rev-vdW-DF2//r2SCAN+rVV10 gives the removal of one surface atom as AlH(g) on clean Al(111) surface after uptake of 14.5 H atoms/nm² (in-plane supercell area: 0.83 nm2) (remark: not checked against measurements; a rebuilt layer, which a real surface needn't reach; an upper bound) an energy required for removal at the least strongly held site found, any ligands being taken from the surface of 3.06 eV.